Computed values

InOBr on BiITe / r2SCAN+rVV10 with HSE06 band edges (remark: this method failed a lab check: barrier for holes) / hole barrier from the lower sheet into the upper 2.14 eV
HfSe₃/HfS₂ vdW heterojunction / r2SCAN+rVV10 with HSE06 band edges (remark: this method failed a lab check: barrier for holes) / hole barrier from the lower sheet into the upper -1.15 eV
ScOBr/WSTe vdW heterojunction / r2SCAN+rVV10 with HSE06 band edges (remark: this method failed a lab check: barrier for holes) / hole barrier from the lower sheet into the upper 3.52 eV
ZrS₂/PdSe₂ vdW heterojunction / r2SCAN+rVV10 with HSE06 band edges (remark: this method failed a lab check: barrier for holes) / hole barrier from the lower sheet into the upper 0.913 eV